{"compound": "amorphous gallium-zinc oxide (1:2 Ga:Zn)", "system": "Ga atom (bonded to 4 O at 1.80 to 1.87 Å) (the highest in coupling of 3 such), quenched sample no. 2, free of defects", "method": "LAK on r2SCAN geometries", "remark": "such values missed their lab check; a learned potential made the glass; the sign means little, as η is near 1", "C_Q(⁷¹Ga) [MHz]": 17.3}
{"compound": "TMGa adsorbed on the clean Ti(0001) surface", "system": "associative (non-dissociative) adsorption at 0.84 nm⁻²", "method": "r2SCAN+rVV10", "remark": "the slab's magnetism is unchecked; the slab's magnetism is probably much exaggerated; at best metastable, as a reacted form is lower in r2SCAN+rVV10", "length of the shortest adsorbate-to-surface Ga-Ti bond [Å]": 2.64, "length of the shortest adsorbate-to-surface C-Ti bond [Å]": 2.10, "length of the shortest adsorbate-to-surface H-Ti bond [Å]": 2.09, "maximum change in Ga–C bond length upon adsorption [Å]": 0.253, "maximum change in C–H bond length upon adsorption [Å]": 0.037}
{"compound": "the gas-phase dissociative ionization e⁻ + RuF(OH) → Ru(OH) + F⁺ + 2 e⁻", "method": "PBE0-D3(BJ)//ωB97X-D3(BJ)", "remark": "not checked against measurements", "thermodynamic threshold energy at 0 K [eV]": 22.51}
{"compound": "gas-phase reaction GeH2F2 → GeH2F + F", "method": "ωB97M-V//PBE0-D3(BJ)", "BDE at 298 K [kJ/mol]": 534.5, "ΔrG (298 K, 1 bar) [kJ/mol]": 491, "ΔrG (500 K, 1 bar) [kJ/mol]": 462, "ΔrG (700 K, 1 bar) [kJ/mol]": 432}
{"compound": "clean TiN(100) surface", "system": "reaction [C5H7O2]* + Mo(MeCp)(CO)2(NO) → [C5H7O2]Mo(MeCp)(CO)(NO)* + CO (Mo(MeCp)(CO)2(NO) = dicarbonyl(methylcyclopentadienyl)(nitrosyl)molybdenum) at a full inhibitor layer of acetylacetone (enol) (bound by Hacac → C5H7O2* + ½ H2; 3.4 per nm²), cell footprint 1.78 nm²", "method": "optB88-vdW//r2SCAN+rVV10", "remark": "not checked against measurements; from a constrained structure, not a true saddle", "ΔE‡ relative to the separated reactants [eV]": 3.34}
{"compound": "polar orthorhombic (Pca21) ZrO2 with La on 6.25% of the cation sites and compensating vacancies on 1.56% of the O sites", "system": "(001) film at -3% biaxial strain, one quasi-random Zr30La2O63 cell", "method": "PBEsol", "remark": "not checked against measurements", "cell parameter a [Å]": 5.126, "b-axis lattice parameter [Å]": 4.924, "lattice constant c [Å]": 5.233}
{"compound": "NiAl", "space_group": "Pm-3m", "system": "free-standing 4.05 nm thick (110) film, 20 atomic layers", "method": "r2SCAN", "remark": "this method missed its lab check on elements' work functions", "work function Φ [eV]": 4.85}
{"compound": "gaseous Rh(dmae)", "system": "name: (2-dimethylaminoethoxo)rhodium", "method": "binary-encounter-Bethe (BEB) theory on Hartree-Fock orbitals with an ωB97M-V threshold", "remark": "not checked against measurements; Hartree-Fock's electronic state may differ from DFT's; a ground state's spin is unsure; spin-contaminated", "σ_max (total electron-impact ionization) [Å²]": 20.8, "electron energy at which the ionization cross section peaks [eV]": 80}
{"compound": "aluminum-doped Hf0.5Zr0.5O2 in the polar Pca2_1 phase, Al on 6.25% of cation sites with compensating V_O on 1.56% of O sites", "system": "(111) film, equibiaxial strain -1%, one SQS realization (Hf15Zr15Al2O63), lowest unconstrained path found for polarization switching in 32 f.u.", "method": "PBEsol", "remark": "not checked against measurements", "activation barrier for ferroelectric switching [meV per formula unit]": 20.6}
{"compound": "isolated neutral Be–Y atom pair", "system": "lowest electronic state found, classical scattering, repulsive part of the potential, Y projectile on a stationary Be target, lab-frame energy", "method": "scalar-relativistic r2SCAN", "remark": "not checked against measurements", "nuclear stopping cross section per target atom at a projectile energy of 1087 eV [eV Å²]": 427, "nuclear stopping cross section per target atom at a projectile energy of 3260 eV [eV Å²]": 663, "nuclear stopping cross section per target atom at a projectile energy of 10865 eV [eV Å²]": 948, "nuclear stopping cross section per target atom at a projectile energy of 32595 eV [eV Å²]": 1110}
{"compound": "iridium", "space_group": "Fm-3m, cubic", "system": "under uniaxial tension along [111], all other stress components relaxed", "method": "PBEsol", "remark": "the same calculation in r2SCAN missed its lab check; in r2SCAN an instability sets in before the peak", "ideal tensile strength (ITS, first local maximum in true stress) [GPa]": 52.1}
{"compound": "anosovite-type tantalum(V) nitride", "system": "F_N defect, Wyckoff position 8f, coordinated by 3 Ta at 2.01 Å on average", "method": "r2SCAN", "Bader charge on F for defect charge state q = +2 [e]": -0.80}
{"compound": "beta-silicon nitride", "system": "P_Si defect, charge 0, spin 1/2, about C1 symmetry, nucleus: Si with 4 N at 1.72 to 1.74 Å, 3.13 Å from the atom with the most spin", "method": "DD-PBE0 on HSE06 geometries", "remark": "this charge is never the stable one", "spin density integrated over the atom's Voronoi cell [electrons]": 0.029}
{"compound": "electron-impact cracking of CH3Br gas to CH3⁺ + Br + 2e⁻", "method": "PBE0-D3(BJ)//ωB97X-D3(BJ)", "thermodynamic threshold energy at 0 K [eV]": 12.93}
{"compound": "Ni(CH3N(CH3)CH2CHN(CH3)CH3)Cl2 adsorbed on Ni-terminated δ-Ni2Si(100) (axes b < a < c)", "method": "rev-vdW-DF2", "remark": "this method missed its lab check; some starts fell apart, so it may be short-lived", "formation energy relative to Ni(s), CH4(g), NH3(g), HCl(g) and H2(g) [eV]": 1.89}
{"compound": "amorphous InGaZnO4 of low density (5.24 g/cm³)", "system": "O atom (neighbours Ga at 1.83 Å (which has 4 O), Zn at 1.88 Å (3 O), Zn at 1.90 Å (3 O); 3.28 Å from the defect) at an O vacancy (charge 0; the missing O was bonded to 1 In and 2 Zn; nearest metals In at 1.7 Å, Zn at 1.7 Å, Zn at 2.9 Å, Ga at 3.1 Å and Ga at 3.3 Å)", "method": "r2SCAN ΔSCF", "remark": "not checked against measurements; a learned potential made the glass", "O 1s core-level binding energy shift relative to the O average in the defect-free film [eV]": 0.86}
{"compound": "polar orthorhombic (Pca21) ZrO2 with Gd on 6.25% of the cation sites, Ti on 3.12% of the cation sites and compensating vacancies on 1.56% of the O sites", "system": "stress-free, one quasi-random Zr29Gd2TiO63 cell, uniform polarization reversal with the polar and spacer layers swapping roles", "method": "r2SCAN+rVV10", "remark": "this method missed its lab check; real films switch at far lower fields", "Ec,int from the path's maximum slope, forward direction [MV/cm]": 6.8, "intrinsic coercive field from the maximum slope of the switching path, backward [MV/cm]": 6.2}
{"compound": "gaseous V(OH)4⁻", "system": "triplet, anion of: tetrahydroxovanadium", "method": "ωB97X-D3(BJ)", "Hirshfeld atomic charge of V [e]": 0.36, "net Hirshfeld charge per coordinated OH group [e]": -0.34, "integrated spin density on the V atom (Hirshfeld partitioning)": 1.81, "spin population on each coordinated hydroxide from Hirshfeld analysis": 0.05}
{"compound": "cleavage of the Ge–Ge bond in the Ge cluster model GeHF2-GeH3 by aqueous HF2⁻", "system": "with 3 extra explicit water molecules and 1 M etchant, via an associative route", "method": "ωB97M-V/C-PCM//B3LYP-D4", "remark": "this method missed its lab check; in ωB97M-V/SMD it lies below a neighboring minimum, so is no barrier from that side", "Gibbs free energy of TS2 (Ge–F bond formation and 2 H transfers) relative to the separated reactants at 25 °C [kJ/mol]": 56.4}
{"compound": "vanadium disilicide", "space_group": "P6222, hexagonal", "system": "free-standing (0001) slab, 0.42 nm thick,, 2 monolayers, 300 K, transport along [10-10]", "method": "RPBE on rescaled r2SCAN geometries", "remark": "not checked against measurements", "width-normalised Sharvin conductance GSh/W [G₀/nm]": 1.69, "ballistic conductance normalised to cross-sectional area [×10¹⁵ S/m²]": 0.306, "Sharvin conductance per unit area relative to the bulk value": 0.747, "conductivity relative to bulk at the same constant relaxation time": 1.45, "fraction of the ballistic conductance carried by the more conductive spin channel [%]": 50}
{"compound": "SiH2SiH2* dissociation to 2 SiH2* on the Si termination of NbSi2(10-12)", "method": "harmonic transition-state theory on optB88-vdW//rev-vdW-DF2", "remark": "the same calculation in rev-vdW-DF2 missed its lab check on barriers; an adsorbate has partly split", "log10 k_fwd (s⁻¹) at 200 °C": 8.9, "log10 k_fwd (s⁻¹) at 300 °C": 9.5, "log10 k_fwd (s⁻¹) at 400 °C": 9.9}
{"compound": "Si dangling bond (backed by one Ge, one O and one Si) with added OH near the interface of HfO2/SiO2 on Si0.75Ge0.25(001) strained to Si", "system": "Si0.75Ge0.25 side, 0.6 Å from interface 1, i.e. the upper (001) face of Si0.75Ge0.25 meeting SiO2", "method": "r2SCAN", "remark": "one site in one model; this method missed its lab check", "O-H bond length, charge state 0 [Å]": 0.962, "harmonic O–H stretching wavenumber in charge state 0 [cm-1]": 3798, "fundamental O-H stretch frequency (anharmonic), charge state 0 [cm-1]": 3621, "harmonic O–D stretching frequency, charge state 0 [cm-1]": 2765, "anharmonically corrected O-D stretch wavenumber for charge state 0 [cm-1]": 2671}
{"compound": "N on O's site in amorphous In-Zn oxide (In:Zn = 1:5)", "system": "at an O site originally bonded to Zn at 1.96 Å, Zn at 1.98 Å, Zn at 2.00 Å, In at 2.23 Å", "method": "HISS", "remark": "a learned potential made the glass; not checked against measurements, and a related check on crystals missed; one site in one model", "energy of reaction of ½N2 with the oxygen vacancy of charge 0 to give a filled site of charge -1 (Fermi level at the bottom of the conduction band, negative if energetically favourable) [eV]": -0.07, "energy of reaction of ½N2 with the oxygen vacancy of charge +2 to give a filled site of charge -1 (Fermi level at the bottom of the conduction band, negative if energetically favourable) [eV]": -0.80}
{"compound": "Zr-substituted perovskite SrTiO3 (1 Zr on Ti sites per 4 formula units)", "system": "(001)-oriented film fully strained on LaNiO3, P4 symmetry, pseudocubic axes a ≤ b", "method": "LDA", "remark": "not checked against measurements; for one orientation of the dopants", "lattice parameter along the a axis [Å]": 3.759, "unit cell parameter b [Å]": 3.759, "lattice parameter c [Å]": 4.071, "volume per f.u. [Å3]": 57.52, "mean interoctahedral B–X–B bond angle [deg]": 164.0}
{"compound": "first intermediate in the aqueous cleavage of the Si-O bond of SiH(OH)2-OSiH3 (a cluster model of hydrogen silsesquioxane) by water (helped by H3PO4)", "system": "3 further explicit waters, etchant at 1 mol/L, associative path; at this point: adduct", "method": "ωB97M-V/SMD//B3LYP-D4", "Wiberg bond order between the central Si and the leaving O": 0.60, "IAO-derived charge of the silicon center [e]": 1.64, "intrinsic atomic orbital (IAO) charge of the departing oxygen [e]": -1.04}
{"compound": "a-SiO2 (4.1 OH/nm²)", "system": "loss peak (mostly the O-H stretch of OH bonded to Si; the lower in wavenumber of 2 such) in the infrared difference spectrum (after less before, reacting groups only, field normal to the surface, 20 cm-1 line width) of the step O-H* + SiPh(OMe)3 → O-SiPh(OMe)2* + MeOH, cell covering 1.5 square nanometres", "method": "r2SCAN+rVV10", "remark": "not checked against measurements; one small patch, and a learned potential made the glass; the product may have lower forms", "per-cell reduction in infrared intensity IIR, from peak height as a single-line equivalent [km/mol]": 5.3}
{"compound": "YAl3N4", "space_group": "Cm, monoclinic", "system": "Mo_Al defect, ordered alloy, Wyckoff position 2a, coordinated by 4 N at an average distance of 1.95 Å", "method": "r2SCAN", "remark": "the spin is unsure", "N_unpaired (q = +3)": 0.0, "N_unpaired (q = +2)": 1, "N_unpaired (q = +1)": 2, "on-site magnetic moment of Mo in the +2 charge state, integrated over the PAW sphere [μB]": 0.72, "on-site magnetic moment of Mo in the +1 charge state, integrated over the PAW sphere [μB]": 1.48}
{"compound": "amorphous Ga-Zn oxide (Ga:Zn = 1:5)", "system": "Zn atom (bonded to 4 O; 3.45 Å from the defect) at an O vacancy holding two H (charge 0; as two H on metals; the missing O was bonded to 4 Zn; nearest metals Zn at 1.7 Å, Zn at 1.8 Å, Zn at 2.8 Å, Zn at 2.9 Å and Zn at 3.7 Å)", "method": "r2SCAN", "remark": "such values missed their lab check; a learned potential made the glass; the sign means little, as η is near 1", "⁶⁷Zn quadrupolar coupling constant C_Q [MHz]": -6.7, "asymmetry parameter η of the electric field gradient tensor": 0.90}
{"compound": "solid-phase W(C6H6)2", "system": "molecular crystal, space group Pa-3, 4 formula units per primitive cell, hypothetical packing copied from the Cr analogue", "method": "PBE0-D4//rev-vdW-DF2", "remark": "the same calculation in rev-vdW-DF2 missed its lab check on differences between like compounds; melting and decomposition are ignored; this method overstates metal-organics' vapor pressures, on average over tenfold; the crystal wasn't fully relaxed", "log10 vapour pressure (Pa) at 25 °C": -0.7, "log10 vapour pressure (Pa) at 100 °C": 2.3, "log10 vapour pressure (Pa) at 150 °C": 3.7, "log10 vapour pressure (Pa) at 200 °C": 4.7, "T_subl at p_sat = 1 Torr [K]": 368}
{"compound": "Ta2O5 (amorphous)", "system": "reaction Ta-O + NH3 → Ta-NH2 + H-O of one molecule with one Ta-O bond, attack on the Ta of an TaO6 unit at one 2.04 Å bond chosen for a low saddle point, leaving O shared by 2 Ta with a bridging angle of 110°", "method": "r2SCAN+rVV10", "remark": "not checked against measurements; a learned potential made the glass; other bonds change too; the search is unsure in glasses with a metal", "E(pre-reaction complex) − E(empty glass) − E(free molecule) [eV]": -0.53}
{"compound": "hcp Ru(10-11) surface with a single H adatom per surface supercell", "system": "terminated with the top layer 0.34 Å above the second layer, surface cell area 105 Å²", "method": "r2SCAN", "mean Ru-H bond length between added atoms and substrate [Å]": 1.89}
{"compound": "amorphous indium-zinc oxide (1:2 In:Zn)", "system": "In atom (neighbours O at 2.03, 2.13, 2.17, 2.22 and 2.35 Å; nearest metal Zn at 2.85 Å; 4.92 Å from the defect) at an O vacancy (charge +1; the missing O was bonded to 2 In and 2 Zn; nearest metals In at 2.0 Å, Zn at 2.1 Å, In at 2.2 Å, Zn at 2.9 Å and Zn at 3.5 Å)", "method": "r2SCAN", "remark": "a learned potential made the glass; it may ionize in a larger cell; this form is never the stable one in HSE06", "integrated s spin density within the atom's PAW sphere [electrons]": 0.004, "p-projected spin density integrated over the atomic PAW sphere [electrons]": 0.001, "nd↑ − nd↓ in the atom's PAW sphere [electrons]": 0.001}